Relaxed structures from a DFT study of interstitial Ti in MgZnSe2 (P-4m2)

They can include metastable forms and reference structures, such as a clean host or a free molecule. Learned potentials proposed many of the starting structures, and made any amorphous part.

A periodic cell (Mg24Se48TiZn24, charge +3, atomic moments summing to 0.9 μB), relaxed in r2SCAN+rVV10 with forces of up to 0.10 eV/Å left:
97
Lattice="0 8.1612 11.6317 8.1612 -12.2419 0 8.1612 12.2419 0" pbc="T T T"
Mg 4.114 -4.121 0.007
Mg 8.159 -4.049 0.004
Mg 12.271 -4.046 0.006
Mg 8.153 8.12 0.008
Se 8.214 -10.206 1.472
Se 8.18 -2.027 1.533
Se 12.245 -2.024 1.535
Se 4.049 2.045 1.47
Se 8.207 2.033 1.481
Se 12.223 2.036 1.485
Se 8.182 6.094 1.533
Se 12.238 6.095 1.531
Se 8.163 -6.067 1.559
Se 4.104 -2.102 1.563
Se 4.103 6.178 1.563
Se 8.165 10.138 1.563
Zn 6.093 -6.092 2.902
Zn 10.213 -6.081 2.911
Zn 6.167 -2.085 2.917
Zn 10.211 -2.039 2.912
Zn 10.213 2.041 2.92
Zn 10.209 6.108 2.92
Zn 6.169 6.153 2.913
Zn 10.216 10.149 2.921
Zn 6.101 10.164 2.912
Zn 2.053 2.045 3.114
Zn 6.416 2.033 3.073
Zn 14.021 2.031 3.073
Se 6.124 -4.093 4.312
Se 10.212 -4.068 4.297
Se 2.053 -0.036 4.296
Se 6.119 -0.021 4.284
Se 10.213 0.001 4.279
Se 2.052 4.123 4.305
Se 6.124 4.092 4.28
Se 10.212 4.064 4.287
Se 14.306 4.095 4.278
Se 10.212 8.135 4.3
Se 6.138 8.156 4.314
Se 6.149 12.219 4.287
Mg 8.173 -4.088 5.794
Mg 4.091 0.004 5.833
Mg 8.181 -0.008 5.788
Mg 12.245 -0.008 5.788
Mg 0.001 4.085 5.827
Mg 4.103 4.083 5.825
Mg 8.178 4.077 5.8
Mg 12.25 4.077 5.796
Mg 12.24 8.149 5.816
Mg 4.088 8.158 5.795
Mg 8.182 8.15 5.816
Mg 8.175 12.247 5.835
Se 8.158 -6.106 7.347
Se 8.135 -2.043 7.322
Se 8.154 2.022 7.325
Se 12.277 2.024 7.323
Se 4.083 2.05 7.329
Se 4.119 6.134 7.343
Se 8.187 6.101 7.317
Se 12.245 6.099 7.316
Se 4.126 10.201 7.326
Se 8.185 10.195 7.318
Se 12.239 10.195 7.316
Se 8.182 14.293 7.331
Zn 10.209 -2.039 8.512
Zn 10.216 2.328 8.527
Zn 2.061 5.837 8.553
Zn 6.085 -2.045 8.698
Zn 6.108 2.066 8.703
Zn 6.18 6.086 8.704
Zn 10.216 6.143 8.694
Zn 14.253 6.086 8.702
Zn 6.178 10.201 8.7
Zn 10.21 10.198 8.704
Zn 6.158 14.31 8.705
Zn 10.214 14.25 8.711
Se 6.074 0.004 10.056
Se 2.054 4.036 10.138
Se 6.138 4.075 10.1
Se 10.216 4.115 10.128
Se 14.292 4.077 10.101
Se 14.238 8.15 10.056
Se 6.193 8.151 10.056
Se 10.216 8.161 10.077
Se 6.184 12.248 10.057
Se 10.209 12.226 10.084
Se 10.207 -0.038 10.152
Se 2.054 8.204 10.154
Mg 7.995 0.163 11.629
Mg 4.269 7.991 11.63
Mg 16.165 7.985 11.625
Mg 8.207 8.137 11.613
Mg 12.224 8.141 11.615
Ti 2.053 10.204 11.625
Mg 8.196 12.253 11.615
Mg 12.22 12.253 11.614
Mg 4.258 12.415 11.625

A periodic cell (Mg12Se24TiZn12, charge +4), relaxed in r2SCAN+rVV10 with forces of up to 0.15 eV/Å left:
49
Lattice="-4.0806 -8.1612 -5.8158 4.0806 -8.1612 5.8158 -8.1612 4.0806 5.8158" pbc="T T T"
Mg -4.157 -8.163 -5.656
Zn -5.877 -6.293 -2.882
Zn -1.978 -6.119 -2.778
Se -1.925 -12.243 -1.538
Se -6.115 -8.212 -1.504
Se -1.975 -8.191 -1.492
Se -6.153 -4.053 -1.523
Se -2.064 -4.056 -1.475
Mg -4.033 -7.994 -0.118
Mg -8.132 -8.15 0.047
Mg -0.004 -4.082 0.025
Mg -3.889 -4.058 0.234
Mg -8.108 -4.062 0.38
Se 0.098 -10.172 1.547
Se 0.038 -6.107 1.543
Se 0.12 -14.244 1.556
Se -4.042 -10.252 1.593
Se -8.105 -6.185 1.611
Se -4.083 -6.163 1.58
Se 0.068 -2.055 1.552
Se -4.083 -1.942 1.565
Se -8.121 -1.958 1.653
Ti -4.03 -12.218 2.942
Zn -6.295 -9.967 2.948
Zn -1.8 -9.954 2.923
Zn -10.159 -6.117 2.934
Zn -1.984 -6.084 2.863
Zn -1.992 -2.043 2.85
Zn -6.091 -6.091 2.987
Zn -6.079 -2.044 2.997
Se -2.081 -4.059 4.232
Se -5.98 -12.231 4.295
Se -2.019 -8.066 4.339
Se 2.165 -8.112 4.279
Se -6.082 -4.071 4.319
Se -6.055 -8.114 4.38
Se -6.086 -0.016 4.371
Mg 0.025 -4.047 5.498
Mg 0.095 -8.284 5.666
Mg -4.054 -4.08 5.809
Mg -8.1 -4.042 5.84
Mg -4.031 -8.159 5.894
Mg -8.121 -8.124 5.855
Se -4.065 -2.054 7.331
Se -4.073 -6.091 7.358
Se 0.054 -6.02 7.398
Zn -2.184 -6.325 8.747
Zn -6.105 -2.007 8.702
Zn -6.067 -6.116 8.796

A periodic cell (Mg12Se24TiZn12, atomic moments summing to 1.6 μB), relaxed in r2SCAN+rVV10 with forces of up to 0.15 eV/Å left:
49
Lattice="-4.0806 -8.1612 -5.8158 4.0806 -8.1612 5.8158 -8.1612 4.0806 5.8158" pbc="T T T"
Zn -2.022 -10.152 -2.861
Zn -6.13 -5.816 -2.716
Se -2.056 -12.208 -1.482
Se -2.012 -8.138 -1.462
Se -2.046 -4.085 -1.461
Se -6.163 -8.324 -1.381
Se -6.098 -3.826 -1.372
Mg 0.004 -12.257 0.028
Mg -4.08 -8.178 0.006
Mg -8.181 -4.03 0.05
Mg -4.049 -3.981 0.086
Mg -0.027 -4.034 0.088
Se 0.134 -14.35 1.457
Se -4.115 -10.264 1.451
Se -8.182 -6.097 1.535
Se -4.146 -6.095 1.475
Se 0.011 -10.197 1.562
Se 0.009 -6.112 1.579
Se -8.148 -1.988 1.557
Se -4.038 -1.921 1.595
Se -0.01 -1.933 1.579
Ti -2.058 0.204 1.76
Zn -2.099 -10.191 2.806
Zn -2.107 -6.16 2.816
Zn -6.114 -10.188 2.872
Zn -6.143 -6.098 2.912
Zn -10.165 -2.052 2.934
Zn -6.123 -1.975 2.942
Zn 1.999 -10.181 3.035
Zn 2.016 -6.116 3.024
Zn -2.021 -2.218 3.118
Se -5.976 -12.293 4.144
Se -2.254 -8.177 4.152
Se -6.168 -8.155 4.257
Se -2.099 -4.249 4.333
Se -6.119 -4.055 4.281
Se -6.164 0.021 4.367
Se 2.029 -8.138 4.488
Mg -0.287 -8.229 5.641
Mg -7.907 -12.237 5.69
Mg -4.173 -8.133 5.831
Mg -0.036 -4.183 5.81
Mg -8.121 -4.067 5.853
Mg -4.133 -4.083 5.863
Mg -4.131 -0.026 5.892
Se -0.16 -6.276 7.207
Se -4.189 -6.115 7.388
Se -4.141 -2.068 7.415
Zn -2.095 -6.224 8.659

A periodic cell (Mg12Se24TiZn12, atomic moments summing to 1.5 μB), relaxed in r2SCAN+rVV10 with forces of up to 0.13 eV/Å left:
49
Lattice="-4.0806 -8.1612 -5.8158 4.0806 -8.1612 5.8158 -8.1612 4.0806 5.8158" pbc="T T T"
Zn -2.158 -10.3 -2.923
Zn -6.1 -6.097 -2.937
Se -2.003 -8.237 -1.553
Se -6.086 -4.063 -1.572
Se -1.998 -12.26 -1.51
Se -6.101 -8.117 -1.525
Se -2.103 -3.999 -1.478
Mg -8.247 -4.156 -0.311
Mg 0.003 -16.257 0.014
Mg -4.057 -8.164 -0.036
Mg -8.076 -8.135 0.024
Mg -0.086 -3.955 0.083
Mg -4.138 -3.938 0.098
Se -8.401 -2.06 1.081
Se -4.004 -6.12 1.446
Se -4.061 -10.202 1.474
Se -0.006 -10.115 1.509
Se -8.154 -6.035 1.53
Se 0.031 -14.23 1.557
Se 0.005 -6.014 1.589
Se -0.12 -1.937 1.596
Se -4.33 -2.01 1.704
Zn -6.13 -10.228 2.793
Zn -5.977 -6.315 2.839
Zn -2.036 -10.177 2.882
Zn 2 -10.16 2.922
Zn -2.036 -6.093 2.942
Ti -7.919 -3.72 2.937
Zn -2.237 -2 2.886
Zn -10.109 -1.912 2.933
Zn 2.032 -6.139 2.957
Zn -7.014 -1.61 3.842
Se -6.25 -12.222 4.137
Se -6.172 -8.267 4.204
Se 2.018 -8.155 4.333
Se -2.006 -8.142 4.267
Se -2.035 -4.048 4.292
Se -5.994 -4.486 4.409
Se -6.092 0.457 4.562
Mg -4.105 -8.069 5.648
Mg -8.123 -8.106 5.848
Mg 0.014 -4.095 5.782
Mg -0.022 -8.26 5.898
Mg -3.996 -4.115 5.878
Mg -8.075 -3.921 5.855
Se -4.118 -6.187 7.339
Se 0.021 -6.124 7.308
Se -4.141 -2.027 7.3
Zn -2.043 -6.069 8.592

A periodic cell (Mg24Se48TiZn24, charge +3, atomic moments summing to 0.9 μB), relaxed in r2SCAN+rVV10:
97
Lattice="0 8.1612 11.6317 8.1612 -12.2419 0 8.1612 12.2419 0" pbc="T T T"
Mg 4.091 -4.1 0.014
Mg 8.138 -4.072 0.015
Mg 12.252 -4.06 0.031
Mg 4.092 -0.037 0.037
Mg 8.195 -0.028 0.017
Mg 12.252 0.001 0.002
Mg 8.21 8.17 0.022
Mg 8.151 12.216 0.016
Mg 8.045 -8.159 0.101
Mg 8.321 4.083 0.123
Mg 4.093 4.085 0.253
Se 8.199 -10.221 1.522
Se 8.187 -6.105 1.537
Se 4.092 -2.069 1.535
Se 8.153 -2.053 1.536
Se 12.254 -2.027 1.535
Se 8.146 2.017 1.526
Se 12.253 2.042 1.515
Se 8.171 6.139 1.549
Se 12.254 6.096 1.524
Se 8.193 10.194 1.536
Se 4.095 1.984 1.567
Se 4.096 6.179 1.584
Zn 6.121 -6.121 2.902
Zn 10.196 -6.118 2.943
Zn 6.118 -2.057 2.92
Zn 10.198 -2.054 2.87
Zn 2.045 2.027 2.944
Zn 6.139 2.024 2.949
Zn 10.212 2.049 2.87
Zn 14.297 2.052 2.868
Zn 6.155 6.126 2.944
Zn 10.236 6.125 2.921
Zn 6.149 10.192 2.87
Zn 10.226 10.188 2.921
Se 10.157 -0.001 4.241
Se 6.187 12.245 4.241
Se 6.122 -4.1 4.287
Se 10.187 -4.058 4.295
Se 2.063 -0.014 4.294
Se 6.117 -0.018 4.296
Se 2.066 4.079 4.289
Se 6.119 4.08 4.289
Se 10.19 4.057 4.28
Se 14.325 4.063 4.274
Se 6.167 8.186 4.295
Se 10.232 8.15 4.295
Mg 12.252 -0.003 5.563
Mg 12.259 4.211 5.695
Mg 4.097 8.012 5.697
Mg 8.144 -4.113 5.803
Mg 4.088 -0.013 5.824
Mg 8.149 -0.01 5.788
Mg 0.033 4.101 5.799
Mg 4.092 4.071 5.826
Mg 8.151 4.101 5.798
Mg 8.207 8.133 5.806
Mg 12.26 8.146 5.825
Mg 8.192 12.237 5.789
Se 8.178 -6.129 7.345
Se 8.119 -2.048 7.314
Se 4.091 2.03 7.338
Se 8.112 2.035 7.307
Se 12.261 2.038 7.344
Se 8.177 6.113 7.344
Se 4.094 10.2 7.345
Se 8.233 10.199 7.314
Se 12.256 10.188 7.342
Se 8.232 14.278 7.311
Se 4.098 6.121 7.354
Se 12.26 6.097 7.362
Zn 10.028 -2.253 8.712
Zn 6.091 -2.059 8.746
Zn 6.086 2.049 8.743
Zn 10.019 2.238 8.706
Zn 2.048 6.07 8.705
Zn 6.148 6.071 8.707
Zn 10.207 6.154 8.709
Zn 14.312 6.157 8.712
Zn 6.331 9.997 8.721
Zn 10.259 10.184 8.746
Ti 4.1 12.242 8.72
Zn 10.257 14.288 8.746
Zn 6.34 14.475 8.733
Se 6.142 -0.005 10.089
Se 10.224 -0.002 10.096
Se 2.06 4.068 10.111
Se 6.124 4.07 10.11
Se 10.21 4.125 10.139
Se 14.3 4.13 10.148
Se 2.055 8.097 10.137
Se 6.131 8.1 10.138
Se 10.215 8.157 10.112
Se 14.292 8.158 10.114
Se 6.129 12.239 10.104
Se 10.208 12.236 10.095
Mg 12.258 12.237 11.62

A periodic cell (Mg24Se48TiZn24, charge +3, atomic moments summing to 0.9 μB), relaxed in r2SCAN+rVV10:
97
Lattice="0 8.1612 11.6317 8.1612 -12.2419 0 8.1612 12.2419 0" pbc="T T T"
Mg 4.057 4.073 0.002
Mg 12.266 4.073 0.007
Se 3.898 -2.01 1.398
Se 12.417 -2.008 1.401
Se 8.158 -10.189 1.526
Se 8.16 -6.118 1.505
Se 4.075 2.031 1.544
Se 8.157 2.042 1.509
Se 12.236 2.029 1.547
Se 8.16 6.112 1.535
Se 8.161 10.216 1.483
Se 4.056 6.114 1.557
Se 12.264 6.117 1.558
Se 8.152 -2.028 1.655
Zn 5.744 -2.021 2.795
Zn 10.583 -2.017 2.816
Zn 6.15 -6.182 2.876
Zn 10.17 -6.184 2.874
Zn 2.024 2.057 2.903
Zn 6.134 2.109 2.853
Zn 10.178 2.111 2.859
Zn 14.289 2.055 2.904
Zn 6.126 6.102 2.904
Zn 10.193 6.105 2.904
Zn 6.209 10.211 2.938
Zn 10.113 10.214 2.94
Ti 8.156 -2.025 4.189
Se 6.222 -3.989 4.284
Se 10.096 -3.992 4.286
Se 6.222 -0.062 4.292
Se 10.09 -0.061 4.296
Se 2.054 0.015 4.284
Se 14.262 0.013 4.284
Se 2.029 4.092 4.303
Se 6.113 4.064 4.299
Se 10.197 4.068 4.303
Se 14.282 4.092 4.301
Se 6.097 8.157 4.271
Se 10.216 8.16 4.272
Mg 4.064 0.001 5.832
Mg 12.252 0.004 5.834
Mg 4.072 4.08 5.82
Mg 12.24 4.08 5.821
Mg 8.153 4.17 5.808
Mg 4.092 8.176 5.825
Mg 8.154 8.182 5.794
Mg 12.222 8.178 5.824
Mg 8.157 12.221 5.805
Mg 8.153 16.223 5.817
Mg 8.158 -4.382 6.008
Mg 8.153 0.339 6.02
Se 8.159 -2.02 7.057
Se 4.103 2.042 7.338
Se 12.226 2.043 7.338
Se 4.065 6.129 7.322
Se 12.243 6.131 7.319
Se 8.153 6.17 7.347
Se 4.112 10.208 7.321
Se 8.157 10.199 7.338
Se 12.203 10.208 7.323
Se 8.164 14.223 7.352
Se 8.157 -6.322 7.462
Se 8.16 2.262 7.5
Zn 6.07 -2.018 8.648
Zn 10.246 -2.02 8.647
Zn 6.108 6.142 8.693
Zn 10.199 6.14 8.696
Zn 6.149 10.212 8.744
Zn 10.163 10.213 8.743
Zn 10.207 14.248 8.708
Zn 6.124 14.253 8.707
Zn 6.065 2.088 8.801
Zn 10.262 2.087 8.798
Zn 2.089 6.077 8.767
Zn 14.221 6.08 8.761
Se 1.984 8.197 10.021
Se 14.322 8.199 10.02
Se 6.136 -0.017 10.066
Se 10.183 -0.019 10.064
Se 2.039 4.036 10.106
Se 14.28 4.039 10.106
Se 6.099 4.145 10.143
Se 10.218 4.139 10.145
Se 6.103 8.155 10.107
Se 10.194 8.155 10.109
Se 6.099 12.238 10.119
Se 10.225 12.236 10.121
Mg 4.021 8.244 11.544
Mg 12.277 8.245 11.542
Mg 8.152 -4.048 11.613
Mg 8.162 -0.02 11.605
Mg 4.052 4.024 11.62
Mg 8.157 4.046 11.6
Mg 12.266 4.025 11.62
Mg 8.148 8.217 11.584
Mg 8.161 12.266 11.605
Mg 8.158 16.304 11.629

A periodic cell (Mg12Se24TiZn12, charge +4), relaxed in HSE06:
49
Lattice="-4.0806 -8.1612 -5.8158 4.0806 -8.1612 5.8158 -8.1612 4.0806 5.8158" pbc="T T T"
Zn -2.072 -10.198 -2.902
Zn -6.446 -6.158 -2.698
Zn -2.032 -6.133 -2.694
Se -2.118 -12.237 -1.561
Se -6.104 -8.213 -1.561
Se -6.019 -4.087 -1.577
Se -2.057 -8.192 -1.515
Se -2.009 -4.066 -1.525
Mg -0.236 -12.061 0.009
Mg -8.089 -8.185 0.014
Mg -4.101 -8.158 -0.009
Mg -0.066 -8.13 0.05
Mg -7.925 -4.261 0.011
Mg -4.017 -4.143 0.01
Mg -0.01 -4.124 0.031
Mg -0.185 -0.218 -0.026
Se 0.12 -14.306 1.396
Se -8.257 -2.021 1.401
Se -4.059 -10.193 1.513
Se -4.043 -6.16 1.536
Se -0.006 -6.119 1.534
Se -4.071 -2.053 1.454
Se 0.004 -2.1 1.539
Se -0.019 -10.159 1.555
Se -8.153 -6.18 1.578
Zn -6.12 -10.195 2.689
Zn -6.071 -5.777 2.696
Zn -2.056 -10.164 2.911
Zn 1.986 -10.207 2.928
Zn -2 -6.086 2.925
Zn 2 -6.11 2.905
Zn -2.053 -2.091 2.861
Zn -5.717 -2.046 3.165
Se 1.998 -8.156 4.245
Se -2.011 -8.143 4.267
Se -2.098 -4.069 4.281
Se -6.082 -12.135 4.419
Se -6.144 -8.27 4.428
Se -6.162 -4.07 4.365
Se -6.101 0.003 4.353
Ti -6.11 -10.204 5.819
Mg 0.006 -8.163 5.783
Mg -3.912 -7.921 5.806
Mg -4.065 -4.047 5.831
Mg -0.069 -4.018 5.756
Se 0 -6.081 7.268
Se -4.1 -6.036 7.411
Se -4.118 -2.03 7.357
Zn -2.014 -6.458 8.491

A periodic cell (Mg12Se24TiZn12, charge +3, net moment 1 μB), relaxed in HSE06:
49
Lattice="-4.0806 -8.1612 -5.8158 4.0806 -8.1612 5.8158 -8.1612 4.0806 5.8158" pbc="T T T"
Zn -2.066 -10.203 -2.904
Zn -6.323 -6.147 -2.774
Zn -2.032 -6.129 -2.719
Se -2.103 -12.239 -1.551
Se -6.106 -8.195 -1.553
Se -6.035 -4.084 -1.564
Se -2.051 -8.19 -1.511
Se -2.018 -4.063 -1.516
Mg -0.185 -12.091 0.005
Mg -8.115 -8.183 -0.007
Mg -4.096 -8.16 -0.008
Mg -0.044 -8.136 0.038
Mg -7.967 -4.235 0.011
Mg -4.035 -4.123 0.015
Mg -0.003 -4.112 0.025
Mg -0.148 -0.176 -0.018
Se 0.056 -14.299 1.454
Se -4.059 -10.197 1.51
Se -0.012 -10.163 1.55
Se -4.055 -6.152 1.532
Se -0.003 -6.119 1.53
Se -0.003 -2.091 1.538
Se -8.193 -2.034 1.464
Se -4.077 -2.047 1.475
Se -8.159 -6.184 1.562
Zn -6.12 -10.197 2.717
Zn -6.088 -5.905 2.767
Zn -2.049 -10.172 2.912
Zn 2.002 -10.201 2.925
Zn -2.011 -6.096 2.918
Zn 2.01 -6.113 2.905
Zn -2.055 -2.079 2.879
Zn -5.869 -2.047 3.064
Se 2.003 -8.155 4.261
Se -2.013 -8.145 4.274
Se -6.158 -4.078 4.335
Se -2.085 -4.074 4.284
Se -6.115 0.002 4.325
Se -6.086 -12.198 4.364
Se -6.128 -8.207 4.374
Ti -6.111 -10.202 5.819
Mg 0.002 -8.159 5.797
Mg -3.93 -7.976 5.827
Mg -4.076 -4.051 5.816
Mg -0.054 -4.04 5.77
Se 0.004 -6.089 7.292
Se -4.113 -2.031 7.342
Se -4.093 -6.043 7.395
Zn -2.017 -6.328 8.577

A periodic cell (Mg12Se24TiZn12, charge +2, net moment 2 μB), relaxed in HSE06 with forces of up to 0.14 eV/Å left:
49
Lattice="-4.0806 -8.1612 -5.8158 4.0806 -8.1612 5.8158 -8.1612 4.0806 5.8158" pbc="T T T"
Zn -6.131 -6.187 -2.938
Zn -2.031 -5.821 -2.767
Zn -2.039 -10.481 -2.735
Se -5.93 -4.079 -1.684
Se -2.066 -8.156 -1.622
Se -6.153 -8.146 -1.493
Se -2.075 -12.414 -1.415
Se -2.01 -3.887 -1.443
Mg -7.882 -4.073 -0.202
Mg -4.115 -8.17 -0.002
Mg -4.066 -4.056 0.042
Se -0.038 -10.186 1.429
Se 0.073 -14.38 1.51
Se -4.123 -10.196 1.532
Se -4.117 -6.123 1.491
Se -0.075 -6.091 1.466
Se -8.246 -6.022 1.521
Ti -10.205 -4.071 1.52
Se -8.227 -2.113 1.507
Se -4.097 -2.003 1.516
Se 0.064 -1.917 1.539
Zn -2.045 -10.134 2.845
Zn -6.134 -10.169 2.95
Zn -6.119 -6.075 2.909
Zn -2.091 -6.11 2.9
Zn -6.108 -2.057 2.918
Zn -2.081 -1.992 2.926
Se 1.818 -8.15 4.179
Se -6.153 -8.12 4.279
Se -2.121 -8.149 4.282
Se -6.113 -4.066 4.293
Se -2.049 -4.052 4.251
Se -6.127 -0.014 4.291
Se -6.119 -12.229 4.463
Mg 3.804 -8.157 5.601
Mg -8.137 -8.193 5.826
Mg -4.135 -8.142 5.816
Mg -0.122 -8.124 5.828
Mg -4.06 -4.06 5.808
Mg -8.16 -4.046 5.763
Mg -4.118 0.009 5.838
Mg -8.102 0.063 5.849
Mg -0.088 -4.078 5.854
Se -4.055 -6.101 7.344
Se -0.029 -6.105 7.373
Se -4.077 -2.031 7.358
Zn -6.159 -6.069 8.596
Zn -6.183 -2.06 8.61
Zn -2.047 -6.126 8.779

A periodic cell (Mg12Se24TiZn12, charge +1, net moment 3 μB), relaxed in HSE06:
49
Lattice="-4.0806 -8.1612 -5.8158 4.0806 -8.1612 5.8158 -8.1612 4.0806 5.8158" pbc="T T T"
Zn -6.121 -6.184 -2.956
Zn -2.048 -10.371 -2.762
Zn -2.047 -5.931 -2.776
Se -5.962 -4.082 -1.671
Se -2.075 -12.351 -1.461
Se -2.075 -8.153 -1.514
Se -6.151 -8.149 -1.5
Se -2.023 -3.946 -1.487
Mg -7.916 -4.072 -0.169
Mg -4.124 -8.159 0.022
Mg -8.188 -8.135 0.024
Mg -4.068 -4.057 0.024
Se -0.033 -10.196 1.436
Se 0.02 -14.369 1.474
Se -4.128 -10.199 1.541
Se -4.112 -6.104 1.512
Se -0.06 -6.08 1.473
Se -8.192 -6.034 1.505
Ti -10.209 -4.072 1.538
Se -8.188 -2.101 1.492
Se -4.095 -2.01 1.518
Se 0.011 -1.945 1.505
Zn -2.045 -10.145 2.85
Zn -6.132 -6.074 2.913
Zn -2.076 -6.097 2.903
Zn -6.127 -2.052 2.901
Zn -2.06 -1.995 2.908
Zn -6.137 -10.19 2.972
Se 1.844 -8.15 4.171
Se -6.141 -8.124 4.29
Se -2.104 -8.144 4.277
Se -6.115 -4.058 4.303
Se -2.054 -4.048 4.269
Se -6.121 -0.009 4.293
Se -6.124 -12.231 4.437
Mg 3.827 -8.168 5.627
Mg -8.152 -8.2 5.813
Mg -4.119 -8.159 5.824
Mg -0.097 -8.133 5.822
Mg -4.069 -4.06 5.819
Mg -0.065 -4.074 5.845
Mg -8.162 -4.046 5.783
Mg -8.125 0.063 5.826
Se -4.057 -6.107 7.34
Se -0.036 -6.11 7.362
Se -4.073 -2.024 7.356
Zn -6.157 -6.093 8.606
Zn -6.171 -2.036 8.624
Zn -2.049 -6.107 8.787

A periodic cell (Mg12Se24TiZn12, net moment 2 μB), relaxed in HSE06:
49
Lattice="-4.0806 -8.1612 -5.8158 4.0806 -8.1612 5.8158 -8.1612 4.0806 5.8158" pbc="T T T"
Zn -6.157 -6.074 -3.048
Zn -2.076 -6.106 -2.862
Se -2.006 -12.221 -1.528
Se -2.044 -8.152 -1.505
Se -2.044 -4.062 -1.409
Se -6.057 -7.636 -1.194
Mg -4.331 -4.206 -0.252
Mg -0.01 -8.113 0.019
Mg -8.228 -4.051 -0.022
Mg -8.188 -8.067 0.066
Mg -3.971 -8.029 0.115
Se -4.269 -2.228 1.252
Se 0.188 -2.142 1.322
Se -4.13 -10.184 1.414
Se 0.014 -14.287 1.49
Se 0.02 -10.189 1.497
Se -0.044 -6.023 1.53
Se -8.246 -2.032 1.529
Se -8.138 -6.032 1.568
Se -3.96 -5.958 1.608
Ti -2.058 -3.618 1.884
Zn -2.087 -10.231 2.762
Zn -6.127 -2.138 2.786
Zn -6.129 -10.183 2.855
Zn -10.191 -6.11 2.895
Zn -6.083 -6.062 2.916
Zn 2.023 -10.201 2.954
Zn -1.992 -6.35 3.086
Zn -2.053 -1.519 3.295
Se -2.241 -12.222 4.106
Se -5.936 -0.068 4.118
Se -6.144 -12.229 4.219
Se -6.103 -8.143 4.241
Se -2.084 -8.365 4.311
Se 2.034 -8.13 4.271
Se -6.134 -4.051 4.326
Se -2.038 -4.37 4.432
Mg -7.924 -0.04 5.609
Mg -0.009 -8.263 5.763
Mg -8.121 -8.152 5.788
Mg -4.119 -8.164 5.827
Mg -4.099 -4.104 5.838
Mg 0.038 -4.124 5.79
Se -0.012 -6.206 7.247
Se -4.099 -2.015 7.299
Se -4.122 -6.144 7.368
Zn -2.023 -6.117 8.665
Zn -6.12 -2.001 8.71
Mg -4.07 -4.107 11.593

A periodic cell (Mg12Se24TiZn12, charge -2), relaxed in HSE06:
49
Lattice="-4.0806 -8.1612 -5.8158 4.0806 -8.1612 5.8158 -8.1612 4.0806 5.8158" pbc="T T T"
Ti -3.925 -8.382 -2.927
Zn -6.382 -5.868 -2.917
Zn -2.236 -10.203 -2.778
Se -2.147 -4.083 -1.701
Se -1.919 -12.315 -1.481
Se -6.159 -7.859 -1.539
Se -6.032 -3.936 -1.515
Se -2.247 -7.426 -1.23
Mg -0.201 -3.944 -0.154
Mg -8.177 -8.075 -0.05
Mg -8.047 -4.126 -0.079
Mg -3.978 -12.343 0.05
Mg -0.138 -8.043 -0.013
Mg -3.959 -4.004 0.038
Mg 0.064 -12.273 0.105
Mg -4.219 -8.178 0.122
Se -0.714 -1.85 1.181
Se -8.098 -2.064 1.446
Se -0.034 -10.117 1.452
Se 0.017 -5.953 1.465
Se -0.287 -14.274 1.577
Se -4.061 -10.254 1.557
Se -8.11 -6.122 1.562
Se -4.078 -6.083 1.6
Se -4.033 -2.084 1.664
Zn -9.899 -3.596 1.981
Zn -6.087 -2.053 2.837
Zn -6.117 -10.202 2.888
Zn -2.005 -10.102 2.921
Zn -6.1 -6.091 2.949
Zn -1.987 -6.146 2.874
Zn 1.965 -10.165 2.986
Zn -0.801 -2.303 3.84
Se -6.052 -12.265 4.206
Se 2.052 -8.06 4.211
Se -6.116 -8.185 4.316
Se -1.955 -8.121 4.336
Se -6.219 -4.05 4.344
Se -6.193 0.002 4.312
Se -2.028 -4.269 4.452
Mg -8.079 -12.094 5.701
Mg -4.048 -8.171 5.792
Mg -4.147 -4.061 5.815
Mg 0.125 -8.33 5.892
Se -0.159 -6.207 7.306
Se -4.193 -6.118 7.294
Se -4.051 -1.98 7.268
Zn -2.177 -6.173 8.676
Zn -6.111 -1.995 8.652

A periodic cell (Mg12Se24TiZn12, charge -1, net moment 1 μB), relaxed in HSE06 with forces of up to 0.11 eV/Å left:
49
Lattice="-4.0806 -8.1612 -5.8158 4.0806 -8.1612 5.8158 -8.1612 4.0806 5.8158" pbc="T T T"
Zn -6.384 -6.026 -2.958
Ti -3.603 -8.237 -2.901
Se -2.046 -4.291 -1.684
Se -2.013 -12.033 -1.61
Se -6.061 -8.186 -1.613
Se -6.153 -4.079 -1.519
Se -2.217 -7.979 -0.846
Mg -4.001 -12.171 -0.077
Mg -4.007 -4.147 -0.115
Mg -0.107 -4.12 -0.116
Mg -0.121 -12.284 0.013
Mg -8.159 -4.1 0.045
Mg -0.016 -8.146 0.222
Mg -4.333 -8.086 0.37
Se -7.719 -6.25 1.335
Se -7.801 -1.936 1.328
Se -4.119 -2.082 1.444
Se -0.23 -2.089 1.411
Se -0.335 -14.354 1.481
Se -4.17 -10.267 1.621
Se -0.015 -10.279 1.569
Se 0.075 -6.014 1.573
Se -4.073 -5.963 1.69
Zn -9.834 -2.73 2.319
Zn -9.759 -5.553 2.447
Zn -2.159 -2.175 2.844
Zn -2.069 -10.207 2.907
Zn -1.96 -6.067 2.906
Zn -6.168 -10.253 2.999
Zn 1.971 -10.324 3.022
Zn 2.043 -5.977 3.034
Zn -6.022 -2.03 2.961
Zn -6.04 -6.098 3.101
Se 1.976 -8.158 4.217
Se -2.015 -8.128 4.239
Se -6.142 -12.301 4.34
Se -6.104 0.017 4.319
Se -6.164 -8.195 4.391
Se -2.074 -4.07 4.372
Se -6.213 -4.029 4.401
Mg 3.991 -8.194 5.728
Mg -0.003 -8.165 5.797
Mg -4.038 -8.047 5.753
Mg -4.031 -0.124 5.76
Mg -4.127 -4.069 5.876
Se -0.188 -6.087 7.249
Se -4.185 -6.105 7.362
Se -4.098 -2.046 7.394
Zn -2.143 -6.12 8.698
